Calculated properties

DFT-LDA gives 1T-SnSe2 (space group P-3m1, trigonal) (remark: doubtful: the gap is so narrow that the bands may be crossed or inverted) a calculated VBM–CBM gap of 0.14 eV. As measured, it has a band gap of 1.0 eV (CdI2 type (C6), indirect).

DFT (PBEsol) predicts that the (110) surface of ThSi2-type BaGe2 (space group I41/amd) (10.0 Å film) has a mean NN distance of 2.754 Å, a separation of the film's two opposite outermost atomic planes of 8.358 Å and a closest atom–atom distance of 2.401 Å.